Calculated properties

Formula; System; Theory; Remark; Result
gaseous Mo(NtBu)2(OEt)2; -; PBE0-D3(BJ); -; "magnitude of the dipole moment 2.14 D; energy of the highest occupied molecular orbital -6.45 eV; computed frontier orbital energy gap 5.71 eV; E_ZPVE 1034.6 kJ/mol; S°(298 K) 666 J/(mol K); strongest infrared absorption peak, harmonic wavenumber 1139 cm^-1"
gaseous SnCl3(NC4H8); NC4H8: pyrrolidino; PBE0-D3(BJ); -; "magnitude of the dipole moment 3.35 D; energy of the highest occupied molecular orbital -7.17 eV; computed frontier orbital energy gap 4.89 eV; E_ZPVE 322.4 kJ/mol; S°(298 K) 465 J/(mol K); strongest infrared absorption peak, harmonic wavenumber 2977 cm^-1"
gaseous TiF2Cl2; name: dichlorodifluorotitanium; ωB97M-V without VV10//ωB97X-D3(BJ); -; magnitude of the dipole moment 0.20 D
gaseous SiI3OH; -; PBE0-D3(BJ); -; "μ_D 1.17 D; HOMO level -7.61 eV; computed HOMO-LUMO gap (E_LUMO − E_HOMO) 5.59 eV; zero-point energy, E_ZPE 45.4 kJ/mol; S°(298 K) 408 J/(mol K)"
gaseous SiH3(NSi2H6); name: trisilylamine (TSA); ωB97M-V without VV10//ωB97X-D3(BJ); -; magnitude of the dipole moment 0.00 D
gaseous GaI; name: gallium monoiodide; ωB97M-V without VV10//ωB97X-D3(BJ); -; magnitude of the dipole moment 2.59 D
gaseous AlC6H13O3, the monomer of Al2(C4H7O3)2(Me)4 (C4H7O3 has SMILES COC(=O)C(C)[O-]); from the crystal with space group P21/c, 2 formula units per primitive cell, hypothetical packing copied from the Ga analogue; rev-vdW-DF2; -; "net dipole moment 5.69 D; lowest harmonic frequency 31 cm^-1"
two-atom system of uncharged H and C in free space; lowest electronic state located, positive if the negative end points away from C; scalar-relativistic r2SCAN; -; "dipole moment at R = 0.6 Å -0.20 D; dipole moment at R = 0.7 Å -0.28 D; dipole moment at R = 0.8 Å -0.36 D; dipole moment at R = 0.9 Å -1.81 D"
gaseous Pd(hfac); name: (hexafluoroacetylacetonato)palladium; ωB97M-V without VV10//ωB97X-D3(BJ); -; magnitude of the dipole moment 3.37 D
two-atom system of uncharged Cr and Pb in free space; lowest electronic state located, positive if the negative end points away from Pb; scalar-relativistic r2SCAN; -; "dipole moment at R = 1.3 Å -2.02 D; dipole moment at R = 1.4 Å -1.98 D; dipole moment at R = 1.5 Å -0.65 D; dipole moment at R = 1.6 Å -0.97 D; dipole moment at R = 1.8 Å -1.56 D; dipole moment at R = 2 Å -2.01 D"
gaseous Fe(CO)4(N2); -; PBE0-D3(BJ); -; "magnitude of the dipole moment 0.82 D; energy of the highest occupied molecular orbital -7.11 eV; computed frontier orbital energy gap 5.70 eV; E_ZPVE 113.2 kJ/mol; S°(298 K) 434 J/(mol K); strongest infrared absorption peak, harmonic wavenumber 2100 cm^-1"
two-atom system of uncharged Si and Se in free space; lowest electronic state located, positive if the negative end points away from Se; scalar-relativistic r2SCAN; -; "dipole moment at R = 0.5 Å 0.37 D; dipole moment at R = 0.6 Å 0.43 D; dipole moment at R = 0.7 Å 2.08 D; dipole moment at R = 0.8 Å 2.10 D; dipole moment at R = 0.9 Å 1.91 D; dipole moment at R = 1 Å 1.65 D"
two-atom system of uncharged Cu and Kr in free space; lowest electronic state located, positive if the negative end points away from Kr; scalar-relativistic r2SCAN; -; "dipole moment at R = 0.6 Å 1.45 D; dipole moment at R = 0.7 Å 0.77 D; dipole moment at R = 0.8 Å 0.96 D; dipole moment at R = 0.9 Å 1.77 D; dipole moment at R = 1 Å 2.06 D; dipole moment at R = 1.1 Å 2.19 D"
two-atom system of uncharged Cu and Pb in free space; lowest electronic state located, positive if the negative end points away from Pb; scalar-relativistic r2SCAN; -; "dipole moment at R = 1.4 Å 0.35 D; dipole moment at R = 1.5 Å 0.10 D; dipole moment at R = 1.6 Å 0.20 D; dipole moment at R = 1.8 Å -0.09 D; dipole moment at R = 2 Å -0.21 D; dipole moment at R = 2.2 Å -0.15 D"
gaseous HfI2; name: hafnium diiodide; ωB97M-V without VV10//ωB97X-D3(BJ); spin-contaminated; magnitude of the dipole moment 0.00 D
gaseous VBr; -; PBE0-D3(BJ); -; "magnitude of the dipole moment 4.63 D; energy of the highest occupied molecular orbital -5.65 eV; computed frontier orbital energy gap 3.22 eV; E_ZPVE 1.8 kJ/mol; S°(298 K) 266 J/(mol K); strongest infrared absorption peak, harmonic wavenumber 305 cm^-1"
gaseous Al(Si(OH)3)(CH3)2; -; ωB97X-D3(BJ); -; permanent electric dipole moment (μ) 1.31 D
gaseous Ti(hmds)2Cl2; from the crystal with space group P212121, 4 formula units per primitive cell; rev-vdW-DF2; -; "net dipole moment 2.93 D; mean r(Ti–Cl) 2.237 angstrom; mean r(Ti–N) 1.894 angstrom"
gaseous La(OMe)3; name: trimethoxolanthanum; ωB97M-V without VV10//ωB97X-D3(BJ); -; magnitude of the dipole moment 2.10 D
gaseous WO2Et2; -; PBE0-D3(BJ); -; "magnitude of the dipole moment 4.42 D; energy of the highest occupied molecular orbital -8.12 eV; computed frontier orbital energy gap 5.94 eV; E_ZPVE 354.5 kJ/mol; S°(298 K) 427 J/(mol K); strongest infrared absorption peak, harmonic wavenumber 1015 cm^-1"
gaseous Zr(NMe2)4(PMe3); -; PBE0-D3(BJ); -; "magnitude of the dipole moment 3.66 D; energy of the highest occupied molecular orbital -5.10 eV; computed frontier orbital energy gap 4.73 eV; E_ZPVE 1150.6 kJ/mol; S°(298 K) 762 J/(mol K); strongest infrared absorption peak, harmonic wavenumber 2947 cm^-1"
gaseous RhH2(C2H4)2(acac); acac: acetylacetonate; ωB97X-D3(BJ); -; permanent electric dipole moment (μ) 0.59 D
gaseous Al(allyl); name: (allyl)aluminium; ωB97M-V without VV10//ωB97X-D3(BJ); -; magnitude of the dipole moment 0.76 D
gaseous TeMe(SMe); -; PBE0-D3(BJ); -; "magnitude of the dipole moment 1.85 D; energy of the highest occupied molecular orbital -6.14 eV; computed frontier orbital energy gap 4.94 eV; E_ZPVE 198.1 kJ/mol; S°(298 K) 364 J/(mol K); strongest infrared absorption peak, harmonic wavenumber 3056 cm^-1"